First-principles data

Sn3 Ti13 (space group Amm2) | r²SCAN | states at the Fermi level: 0.67 per eV per atom